crystal  case  functional  remark  passivation reaction energy (negative if exothermic) exchanging atoms with fcc Al and Si (Fermi level at mid-gap of Si) [eV]
Si dangling bond (backed by two Si and one O) with Al in place of the Si near the interface of HfO2/SiO2 on Si(001)  interface 1 (SiO2 on the upper Si(001) face), 0.6 Å into the Si  r²SCAN  one site in one model; not checked against measurements  -0.86